r2SCAN meta-GGA predicts that a Ga atom (bonded to 5 O; to 6 O without the defect; 2.49 Å from the defect) at an O vacancy holding one H (charge +1; as H on metal; the missing O was bonded to 1 In, 2 Ga and 1 Zn; nearest metals Ga at 1.9 Å, Zn at 2.1 Å, In at 2.3 Å, Ga at 2.5 Å and Ga at 2.9 Å) in amorphous InGaZnO4 (remark: not checked against measurements; a learned potential made the glass; without the cell's charged background, about 0.2 eV higher per unit of positive charge; with the core hole its sign may differ) has an initial-state contribution to the Ga 1s binding energy shift from the average over Ga atoms in the defect-free film of 0.29 eV and a ΔEB(Ga 1s, initial state) with respect to the same site in the defect-free cell of 0.11 eV.